Simulation summary

At the r²SCAN with spin–orbit coupling level, electron carriers in Y₃Cu₃Sb₄ in #220 (remark: The undoped crystal's own electrons and holes change the coefficient by 10 μV/K or more up to 10¹⁹ per cm³ at 600 K and up to 10¹⁹ at 900 K, and the second set's often at heavier doping and lower temperature too. Those values hang on the gap, and on giving electrons and holes the same relaxation time. r2SCAN usually makes a gap too narrow. HSE06 gives these bands a gap of 0.51 eV) shows a Seebeck coefficient (1e+18 cm⁻³ doping, 900 K) of -104 μV K⁻¹, a Seebeck coefficient (1e+19 cm⁻³ doping, 900 K) of -164 μV K⁻¹, a Seebeck coefficient (1e+20 cm⁻³ doping, 900 K) of -169 μV K⁻¹ and a Seebeck coefficient (1e+21 cm⁻³ doping, 900 K) of -80 μV K⁻¹.
According to r2SCAN, CaY2O4 in Pnma (at 300 K) has an upper cut-off frequency enclosing 50% of the integrated spectral thermal conductivity κ(ω) of 82 cm⁻¹ and an upper cut-off frequency enclosing 90% of the integrated spectral thermal conductivity κ(ω) of 241 cm⁻¹.
According to r²SCAN+rVV10, Sr₆Bi₃O₂ in #139 has a u_rms of Sr along c at 298 K of 0.108 Å, a 298 K rms displacement ⟨u_⊥c²⟩^(1/2) of strontium atoms of 0.106 Å, a u_rms of Bi along c at 298 K of 0.095 Å, a 298 K rms displacement ⟨u_⊥c²⟩^(1/2) of bismuth atoms of 0.110 Å, a u_rms of O along c at 298 K of 0.103 Å and a 298 K rms displacement ⟨u_⊥c²⟩^(1/2) of oxygen atoms of 0.101 Å.
According to r²SCAN+U, MgFeSi₂O₆ in #15 (remark: without LO-TO splitting) has an ω_max(Γ) of 1058 cm⁻¹.
According to r2SCAN, DyNiSb in F-43m (at 600 K) has an upper cut-off frequency enclosing 50% of the integrated spectral thermal conductivity κ(ω) of 71 cm⁻¹ and an upper cut-off frequency enclosing 90% of the integrated spectral thermal conductivity κ(ω) of 143 cm⁻¹.
According to HSE06, the Se 3d5/2 core level of Bi4As2Se3 in P-3m1 has a binding energy relative to the valence band maximum of 52.48 eV.
According to r²SCAN+U and HSE06, CuCoTeO6 in Pc has a second-order elastic constant C11 of 254 GPa, a second-order elastic constant C12 of 178 GPa, a second-order elastic constant C13 of 123 GPa, a second-order elastic constant C22 of 259 GPa, a second-order elastic constant C23 of 130 GPa and a second-order elastic constant C33 of 457 GPa.
At the r2SCAN level, MgZrRhAl in F-43m (at 600 K) shows a lattice contribution to the thermal conductivity of 3.7 W/m·K, a kL (no isotope scattering) of 3.7 W/m·K, a lattice thermal conductivity of a polycrystal with 100 nm grains of 3.0 W/m·K, a thermal diffusivity due to phonons of 1.5 mm²/s, an isochoric heat capacity per unit volume of 2.43 MJ/(m³ K) and an anharmonic phonon linewidth as a percentage of phonon frequency (weighted by heat capacity) of 2.3.
According to r²SCAN+rVV10, InGa7Sb8 in F-43m has an average second-order on-site IFC of In atoms of 139 N/m, an average second-order on-site IFC of Ga atoms of 125 N/m and an average second-order on-site IFC of Sb atoms of 150 N/m.
According to r²SCAN+rVV10 and r²SCAN, PbSnS₃ in #62 has a frequency of the strongest Raman-active phonon of 311 cm⁻¹, an integrated intensity of the strongest Raman line as a percentage of the total of 41, a Raman efficiency of the strongest peak of 7200 ×10⁻⁹ per cm per sr, a spectrally integrated Raman efficiency (all bands) of 17000 ×10⁻⁹ per cm per sr and a mean ε∞ of 8.83.
According to HSE06 with spin–orbit coupling, BaAu₂SnS₄ in #23 has an intrinsic a-axis conductivity normalised by the relaxation time τ at 900 K of 0.00037 ×10¹⁸ per Ω m s, a conductivity-to-relaxation-time ratio (undoped, b direction, 900 K) of 0.00050 ×10¹⁸ per Ω m s and a σcc/τ at zero doping and T = 900 K of 0.00039 ×10¹⁸ per Ω m s.
At the r²SCAN+U level, inverse spinel CuFe2O4 in Imma (at 300 K) shows a lattice contribution to the thermal conductivity of 16 W/m·K, a kL (no isotope scattering) of 16 W/m·K, a lattice thermal conductivity of a polycrystal with 100 nm grains of 8.4 W/m·K, a thermal diffusivity due to phonons of 5.4 mm²/s, an isochoric heat capacity per unit volume of 3.05 MJ/(m³ K) and an anharmonic phonon linewidth as a percentage of phonon frequency (weighted by heat capacity) of 1.6. As measured, CuFe2O4 (phase not stated) has a thermal conductivity of 6.28 W/(m K) (298 K, approximate).
At the HSE06 level, the Si 2p3/2 core level of alpha-ZrSi in Pnma shows a XPS binding energy referenced to EF of 99.13 eV.
At the r²SCAN+U level, spherocobaltite (CoCO₃) (at 600 K) shows a heat-carrier mean free path (median) of 8.2 nm, a median group speed of heat-conducting phonon modes of 3.6 km s⁻¹ and a τ_median of heat-conducting phonons of 2.1 ps.
At the r2SCAN level, Pb₃Ti₂O₇ in #139 shows an energy above the ground-state hull of 67 meV per atom, a cohesive energy (E_coh) of 5.40 eV/atom, a theoretical density of 8.63 g/cm3 and a formation enthalpy with spin-orbit coupling of -2.177 eV/atom.
At the r²SCAN+U level, MnCr2TeO8 in Cmmm (at 300 K) shows a lattice contribution to the thermal conductivity of 37 W/m·K, a kL (no isotope scattering) of 38 W/m·K, a lattice thermal conductivity of a polycrystal with 100 nm grains of 19 W/m·K, a thermal diffusivity due to phonons of 13 mm²/s, an isochoric heat capacity per unit volume of 2.87 MJ/(m³ K) and an anharmonic phonon linewidth as a percentage of phonon frequency (weighted by heat capacity) of 0.61.
At the r2SCAN level, Y₅Si₄ in #62 shows a phonon contribution to the Helmholtz free energy (T = 50 K) of 34 meV per atom, a phonon contribution to the Helmholtz free energy (T = 100 K) of 30 meV per atom, a phonon contribution to the Helmholtz free energy (T = 200 K) of 13 meV per atom, a phonon contribution to the Helmholtz free energy (T = 298 K) of -14 meV per atom, a phonon contribution to the Helmholtz free energy (T = 600 K) of -142 meV per atom and a phonon contribution to the Helmholtz free energy (T = 1000 K) of -370 meV per atom.
At the HSE06 level, MgGaAlTe₂Se₂ in #5 shows an ion-clamped dielectric constant of 6.16, a real part of the refractive index of 2.48, a linear birefringence of 0.033, a sub-bandgap reflectance of 0.181 and an electronic polarizability of 30.2 Å³ per formula unit.
According to r²SCAN+rVV10, RbLiSe in #129 (at 300 K) has a lattice contribution to the thermal conductivity of 2.3 W/m·K, a kL (no isotope scattering) of 2.4 W/m·K, a lattice thermal conductivity of a polycrystal with 100 nm grains of 1.8 W/m·K, a thermal diffusivity due to phonons of 1.6 mm²/s, an isochoric heat capacity per unit volume of 1.49 MJ/(m³ K) and an anharmonic phonon linewidth as a percentage of phonon frequency (weighted by heat capacity) of 2.6.
According to r²SCAN+U, NiRhTeO₆ in #102 (at 300 K) has a lattice contribution to the thermal conductivity of 29 W/m·K, a kL (no isotope scattering) of 29 W/m·K, a lattice thermal conductivity of a polycrystal with 100 nm grains of 15 W/m·K, a thermal diffusivity due to phonons of 10 mm²/s, an isochoric heat capacity per unit volume of 2.84 MJ/(m³ K) and an anharmonic phonon linewidth as a percentage of phonon frequency (weighted by heat capacity) of 0.77.
At the PBEsol+U level, AgIrF₇ in #62 shows a highest infrared-active longitudinal optical mode frequency of 707 cm⁻¹.
At the HSE06 with spin–orbit coupling level, In₂Se₃ in #44 shows an undoped electrical conductivity over relaxation time at 600 K of 9.4e-05 ×10¹⁸ per Ω m s and an undoped electrical conductivity over relaxation time at 900 K of 0.0063 ×10¹⁸ per Ω m s.
According to r²SCAN with spin–orbit coupling, electron carriers in BaTi₆O₁₃ in #2 (remark: The electrons are so heavy that they may hop rather than move in bands, which the calculation assumes) has a Seebeck coefficient (1e+18 cm⁻³ doping, 600 K) of -791 μV K⁻¹, a Seebeck coefficient (1e+19 cm⁻³ doping, 600 K) of -592 μV K⁻¹, a Seebeck coefficient (1e+20 cm⁻³ doping, 600 K) of -394 μV K⁻¹ and a Seebeck coefficient (1e+21 cm⁻³ doping, 600 K) of -196 μV K⁻¹.
According to PBEsol with spin–orbit coupling, HfTi3N4 in Pm-3m has a transition temperature Tc calculated with μ* set to 0.10 of 14 K and a transition temperature Tc calculated with μ* set to 0.16 of 7.7 K.